Simulation summary

Q: What does transition-state theory with Eckart tunneling on PW6B95-D3(BJ)//ωB97X-D3(BJ) give for the gas-phase protolysis CoCp2 + HI → CoCpI + CpH (remark: the same calculation in ωB97M-V missed its lab check on rates; needs a change of spin, so may be far slower)?
A: The log₁₀ of the high-pressure limiting rate coefficient in cm³ molecule⁻¹ s⁻¹ for the quartet channel at 100 °C is -21.4, the log₁₀ of the high-pressure limiting rate coefficient in cm³ molecule⁻¹ s⁻¹ for the quartet channel at 200 °C is -19.5, the log₁₀ of the high-pressure limiting rate coefficient in cm³ molecule⁻¹ s⁻¹ for the quartet channel at 300 °C is -18.2 and the log₁₀ of the high-pressure limiting rate coefficient in cm³ molecule⁻¹ s⁻¹ for the quartet channel at 400 °C is -17.3.

Task: estimate the transition-state theory with Eckart tunneling on PW6B95-D3(BJ)//ωB97X-D3(BJ) result for the gas-phase abstraction NiCl2 + CH3 → NiCl + CH3Cl (remark: not checked against measurements; overstated, as the saddle lies below the reactants).
Answer: log₁₀ of the rate coefficient in cm³ molecule⁻¹ s⁻¹ at 100 °C in the high-pressure limit -9.5, log₁₀ of the rate coefficient in cm³ molecule⁻¹ s⁻¹ at 200 °C in the high-pressure limit -9.5, log₁₀ of the rate coefficient in cm³ molecule⁻¹ s⁻¹ at 300 °C in the high-pressure limit -9.7 and log₁₀ of the rate coefficient in cm³ molecule⁻¹ s⁻¹ at 400 °C in the high-pressure limit -10.0